DFT results

| Formula | Space group | Theory | Electronic energy gap (DFT, rutile-type structure) [eV] |
|---|---|---|---|
| SrI2 | Pbca | the relaxation of a second structure type (r2SCAN) | 4.29 |